1. antipolar orthorhombic (Pbca) ZrO2 with Y on 6.25% of the cation sites and compensating vacancies on 1.56% of the O sites, clamped to the polar phase's (001) plane at -3% biaxial strain, in its own lowest orientation, one quasi-random Zr30Y2O63 cell: r²SCAN+rVV10 effective coordination number of yttrium 6.4, mean bond distance of Y to its bonded neighbours 2.251 Å, effective coordination number of zirconium 6.7, mean bond distance of Zr to its bonded neighbours 2.140 Å, effective coordination number of oxygen 3.4, mean bond distance of O to its bonded neighbours 2.142 Å